DFT results

Compound	Symmetry	Theory	Result
GeSn₃O₈	C2/m	PBEsol	K0 196 GPa
CGe₁₂Si₃	P3m1	LDA	average volume per atom 20.0 Å³ per atom
YPdAg4	F-43m	PBEsol	bulk resistivity at room temperature 24.9 μΩ·cm
CdAlAsO	Pca2₁	r²SCAN+rVV10	me* 0.14 mₑ
CaMg₅P₄	P-3m1	r2SCAN	K0 64 GPa
Rb₂PdSe₂	Immm	PBEsol	calculated Eg 0.82 eV
SrBi₂SnO₆	R3	LDA	average volume per atom 15.2 Å³ per atom
Sn₃C₂Si₃	P3m1	HSE06	ΔEf 0.28 eV/atom